Simulation summary

amorphous indium gallium zinc oxide with an atomic ratio of In:Ga:Zn = 3:1:1, In atom (bonded to 5 O; 3.23 Å from the defect) at an O vacancy with one H 3.9 Å away (charge -1; as H on metal; the missing O was bonded to 2 In and 1 Zn; the metals nearest to the vacant site are Ga at 1.1 Å, Zn at 1.8 Å, Zn at 2.0 Å, In at 3.3 Å and Zn at 3.4 Å); r2SCAN (remark: not checked against measurements; a learned potential made the glass; it may ionize in a larger cell; metals trap two of the electrons, and in HSE06 such forms are almost never as stable as charge +1; without the cell's charged background, about 0.2 eV higher per unit of positive charge; with the core hole its sign may differ); initial-state In 1s binding energy relative to the average for indium in the defect-free film: 0.05 eV; initial-state In 1s core-level binding energy shift relative to the same atom in the defect-free structure: 0.27 eV
amorphous indium gallium oxide with an atomic In:Ga ratio of 3:1, In atom (bonded to 5 O; 2.66 Å from the defect) at an O vacancy holding two H (charge +2; as one H on metal and a hydroxyl; the missing O was bonded to 3 In and 1 Ga; nearest metals In at 2.1 Å, Ga at 2.2 Å, In at 2.2 Å, In at 2.5 Å and In at 3.4 Å); r2SCAN (remark: not checked against measurements; a learned potential made the glass; without the cell's charged background, about 0.2 eV higher per unit of positive charge; with the core hole its sign may differ); initial-state In 1s binding energy relative to the average for indium in the defect-free film: 0.47 eV; initial-state In 1s core-level binding energy shift relative to the same atom in the defect-free structure: 0.64 eV